DFT results

formula	symmetry	functional	remark	enthalpy of mixing ΔH_mix from the C2/m end members Nb₂TiVSe₈ and Ta₂TiVSe₈ [meV per atom]
TaNbTiVSe₈	P-1, #2	PBE	doubtful: it includes the strain energy of another functional's geometry	-0.286